At the PET-OMAD-S (machine-learned potential) level, iridium palladium silicide (IrPdSi2) (space group Pmn21) shows a Hill-averaged shear modulus G_H of 84.36 GPa, an aggregate Young's modulus Y (VRH) of 221.4 GPa and a VRH Poisson's ratio of 0.312.
At the PBE level, In2BAs3(11-20) (space group P3m1) (film thickness 4.1 Å) shows an E_vac − E_CBM of 3.78 eV.
At the PBE level, a neutral Hf_Zr center in hafnium zirconium oxide (HfZr4O10) (space group I4/m) (calculated in a cell of 45 atoms) shows an average outward displacement of the defect's nearest neighbors of -0.007 angstrom and a largest atomic shift in the host crystal of 0.007 angstrom.
At the HSE06@PBE level, a N_O center in lithium hafnium oxide (Li8HfO6) (space group R-3) (x_N = 8.33%) shows a calculated max. energy gap near E_F of 3.769 eV, a calculated electronic gap between occupied and empty levels of 2.144 eV, a net spin magnetization integrated over the cell of 1 Bohr magnetons and a largest atomic spin magnetic moment of 0.260 Bohr magnetons.
According to PBEsol, the (11-20) surface plane of mercury magnesium telluride (HgMgTe2) (space group R3m) (film thickness 9.2 Å) has a calculated minimum direct band gap of 1.310 eV.
At the LDA level, a 2D sheet of Hg3AsSe4I (space group P63mc) (2 monolayers) (remark: doubtful) shows an ionization potential of 5.55 eV.
At the PBE level, the (11-20) surface of MgZnO2 (space group P3m1) (6.6 Å film) shows an ionization potential of 5.81 eV.
At the LDA level, chromium(III) fluoride (CrF3) (space group R-3c) shows a magnetization M of 0.75 Bohr magnetons per atom.
At the PBEsol+D3(BJ) level, CuPt-ordered Ga2PAs(11-20) (film thickness 7.8 Å) shows an E_vac − E_CBM of 4.00 eV.
According to LAK, Br substituting for Se in Ca2SeTe (space group R3m) (25% Br) (remark: doubtful) has a net spin magnetization integrated over the cell of 0.440 Bohr magnetons and a largest atomic spin magnetic moment of 0.015 Bohr magnetons.
According to PET-OMat-S (machine-learned potential), the (11-20) surface plane of aluminum gallium phosphide (AlGaP2) (space group P3m1) (film thickness 5.8 Å) has a γ_surf of 0.77 J/m^2.
At the r2SCAN level, ZrOSe(001) (space group P213) (film thickness 5.8 Å) shows an ionization potential of 5.45 eV.
According to LAK, fcc palladium (remark: doubtful) has an electronic DOS in a window of about ±0.4 eV centered on the Fermi energy of 1.627 states/eV per atom.
According to r2SCAN, an As_Si center (site 5 of 9) in GeSi3 (space group P3m1) (1 in every 27 substituted) has a cell length a of 3.886 angstrom, a unit-cell edge length c of 19.02 angstrom, a doped-site bond distance d_avg, averaged over the 4 nearest neighbours of 2.457 angstrom and a relative variation of the volume per atom of 0.223 %.
According to rSCAN, a neutral V_C center in Nb2CAs MAX phase (space group P63/mmc) (calculated in a cell of 32 atoms) has an electronic DOS in a window of about ±0.4 eV centered on the Fermi energy of 0.331 states/eV per atom.
At the PBEsol+D3(BJ) level, a Cd_In center (next to 1 In and 3 S) in GaIn3Se2S2 (space group P3m1) (1 in every 12 substituted) (remark: doubtful: the moment doesn't fit the electron count, so bands are partly filled on this k-mesh) shows a net spin magnetization integrated over the cell of 0.548 Bohr magnetons and a largest atomic spin magnetic moment of 0.022 Bohr magnetons.
According to PBEsol, a neutral V_Mo center in Mo-Fe compound MoFe3 (space group P63/mmc) (calculated in a cell of 24 atoms) has an average outward displacement of the defect's nearest neighbors of -0.067 angstrom and a largest atomic shift in the host crystal of 0.092 angstrom.
At the r2SCAN level, Ge5STe4(010) (space group Cm) (film thickness 4.1 Å) (remark: doubtful) shows a calculated minimum direct band gap of 0.739 eV.
At the PBE+D3(BJ) level, a 2D sheet of SnHfS2Se2 (space group Pm) (3 monolayers) shows a cleavage energy of 0.37 J/m^2.
According to PBEsol, potassium iron arsenide (KFe2As2) (space group I4/mmm) has an electronic DOS in a window of about ±0.2 eV centered on the Fermi energy of 0.864 states/eV per atom, a spin polarisation in the vicinity of the Fermi level of -65.77 % and a largest atomic spin magnetic moment of 0.931 Bohr magnetons.
According to PBEsol, a neutral Li-on-S antisite in Li2Sb2Se3S (space group P1) (32-atom cell, from the pure elements) has an energy of formation of 1.13 eV.
At the TPSS level, the (010) surface plane of pentalithium aluminate (Li5AlO4) (space group Pmmn) (film thickness 6.4 Å) (remark: doubtful: it includes the strain energy of another functional's geometry) shows a γ_surf of 0.96 J/m^2.
At the PBEsol level, the (100) surface plane of Ag-Ni-Sn compound Ag2NiSn (space group P4/nmm) (film thickness 8.4 Å) shows a γ_surf of 1.10 J/m^2.
At the PBEsol level, a neutral Mo_W center in tantalum tungsten molybdenum nitride (TaWMo2N4) (space group P3m1) (calculated in a cell of 32 atoms) shows an electronic DOS in a window of about ±0.4 eV centered on the Fermi energy of 0.679 states/eV per atom.
According to PBEsol, the (10-10) surface plane of indium gallium sulfide (InGaS3) (space group R32) (film thickness 5.5 Å) has a mean nearest-neighbour distance of 2.297 angstrom, a separation of the film's two opposite outermost atomic planes of 6.548 angstrom and a shortest nearest-neighbor distance of 2.144 angstrom.
According to PBEsol, L12 Pt3Ti(111) (film thickness 4.5 Å) has a mean nearest-neighbour distance of 2.572 angstrom, a separation of the film's two opposite outermost atomic planes of 2.301 angstrom and a shortest nearest-neighbor distance of 2.572 angstrom.
According to PBE, the (100) surface plane of hafnium zirconium titanium nitride (Hf3Zr2TiN6) (space group C2/m) (film thickness 4.7 Å) has a work function Φ of 3.25 eV.
According to r2SCAN, a neutral H_i center in Z-phase CrNbN (calculated in a cell of 24 atoms) has an electronic DOS in a window of about ±0.4 eV centered on the Fermi energy of 0.381 states/eV per atom.
At the r2SCAN level, the (001) surface of PdAuSn6Bi2 (space group P2) (5.9 Å film) (remark: doubtful) shows an electronic DOS in a window of about ±0.2 eV centered on the Fermi energy of 0.477 states/eV per atom.
According to MACE-MPA-0 (machine-learned potential), the (001) surface plane of Ca-Ag compound CaAg (space group Cmcm) (film thickness 13.7 Å) has a γ_surf of 0.59 J/m^2.
At the r2SCAN level, a N_O center (next to 1 Al, 1 La and 2 Y) in lanthanum yttrium aluminum oxide (LaY2AlO6) (space group R3) (x_N = 16.7%) shows a cell length a of 5.599 angstrom, a unit-cell edge length c of 14.97 angstrom, a doped-site bond distance d_avg, averaged over the 4 nearest neighbours of 2.258 angstrom and a relative variation of the volume per atom of 1.694 %.
At the PBEsol level, Ru2GeSi (space group P21) shows a Hill-averaged shear modulus G_H of 99.78 GPa, an aggregate Young's modulus Y (VRH) of 258.7 GPa, a VRH Poisson's ratio of 0.296, a polycrystalline longitudinal elastic wave velocity v_l of 6.083 km s⁻¹ and an aggregate shear-wave velocity V_S of 3.272 km s⁻¹.